Calculated properties

r2SCAN+rVV10 predicts that CuHfKS3 (space group Cmcm) has a formation energy of -1.49 eV atom⁻¹.
HSE06 hybrid DFT predicts that K7LiSi8 (space group Pa-3) has a theoretical Eg (direct) of 2.40 eV.
r2SCAN meta-GGA gives NbO6Sn4 (space group P2_12_12) a magnetization M of 0.00 μB per atom.
r2SCAN meta-GGA gives Co8CrMn7S16 (space group P-4) a cell volume per atom of 19.3 Å³/atom.
HSE06 hybrid DFT gives AgCuHgS4Sn (space group I-4) a theoretical Eg (direct) of 0.83 eV, a theoretical E_gap with SO coupling of 0.81 eV, a ρ_calc of 5.55 g cm⁻³ and an energy relative to the most stable decomposition products of 4 meV per atom.
r2SCAN meta-GGA predicts that Hf29N18O32Ti (space group Cm) (remark: the magnetic order is undecided) has a highest magnetic moment on any atom of 1.22 Bohr magnetons, a saturation magnetic polarisation Js of 0.02 T and an energetic preference for ferromagnetism over the lowest-lying alternative ordering of 0.0 meV per magnetic atom.
HSE06 hybrid DFT predicts that AsBeCs4Ga3O16Ti3 (space group P2_1) has a cell volume per atom of 18.1 Å³/atom.
r2SCAN meta-GGA gives RhSe8Ti4 (space group P-3m1) a formation energy of -1.20 eV atom⁻¹.
HSEsol gives Ag8CuGa7Mg15S32Sn (space group P1) a theoretical electronic band gap of 2.13 eV.
r2SCAN meta-GGA gives Bi3K4O12Sb(0001) surface (space group R-3) a VBM depth below vacuum of 4.51 eV.
r2SCAN meta-GGA predicts that cadmium silicon diphosphide (space group I-42d) has an acceptor ionisation energy in the hydrogen-like model of 35.0 meV, an Eb (hydrogenic donor) of 35.0 meV, an effective donor Bohr radius aD of 16.9 Å and a total (electronic + ionic) dielectric constant ε0 for screening of a point charge of 12.1.
HSE06 hybrid DFT predicts that AlCu11Ge5PbSe24Zn6 (space group P1) has a theoretical electronic band gap of 0.19 eV.
r2SCAN meta-GGA predicts that NPt4Re2 (space group P6_3/mmc) has a theoretical electronic band gap of 0.00 eV.
the study of doping limits (r2SCAN, against HSE06's band edges) predicts that GeO8Sn3 (space group P2) has a VBM-referenced Fermi energy at the hole-doping limit of 1.35 eV and an E_CBM − E_pin for n-type doping of -2.08 eV.
r2SCAN meta-GGA gives a neutral O vacancy in Pb2Ru2O7 (space group Fd-3m) a M_tot(with vacancy) − M_tot(pristine) of 0.00 Bohr magnetons.
r2SCAN meta-GGA predicts that Zr5Sn3O (space group P63/mcm) has a cell volume per atom of 19.8 Å³/atom.